MACE-MPA-0 (machine-learned potential) predicts that Ni substituting for Co in CoAl11 (P-3m1) (1 in 4) has a substitution energy of -0.19 eV.
GGA-PBEsol gives substitutional indium on the silver site (In_Ag) in ordered Sr₀.₇₅Ca₀.₂₅Ag (No. 123) (1 out of 16) a substitution energy of -0.39 eV.
PET-OMAD-S+D3(BJ) (machine-learned potential) gives substitutional sulfur on the selenium site (S_Se) (site 3 of 5) in ordered Hf₀.₄Zr₀.₆Se₂ (No. 2) (1 out of 20) a substitution energy of -0.59 eV.
r²SCAN gives substitutional tantalum on the titanium site (Ta_Ti) in TiRhPdCu (No. 47) (1 out of 8) a substitution energy of 1.07 eV.
TM predicts that substitutional antimony on the germanium site (Sb_Ge) in ZrGe (zirconium monogermanide) (No. 62) (1 out of 16) (remark: doubtful: it includes the strain energy of another functional's geometry) has a substitution energy of 1.10 eV.
optB88-vdW predicts that Te substituting for Se (site 6 of 6) in TiMo2Se6 (P3m1) (1 in 24) (remark: doubtful: it includes the strain energy of another functional's geometry) has a substitution energy of 0.76 eV.
MACE-MPA-0 (machine-learned potential) predicts that substitutional boron on the carbon site (B_C) (site 2 of 7) in TiHf₅NbC₇ (No. 8) (1 out of 21) has a substitution energy of 1.15 eV.
HSE predicts that substitutional gallium on the platinum site (Ga_Pt) in Sr₂PtPd₃ (No. 166) (1 out of 4) has a substitution energy of 0.00 eV.